Calculated properties

HfN (hafnium mononitride) [I4/mmm, #139], neutral vacant N site (Va_N), under -1% of biaxial strain in the (001) plane, 32-atom cell; DFT-PBE; density of states within about 0.4 eV of the Fermi energy 0.305 states/eV per atom
Li2Zn2AsP [P-4m2]; DFT (LDA); mixing energy relative to LiZnAs and LiZnP in the F-43m structure 4.089 meV atom⁻¹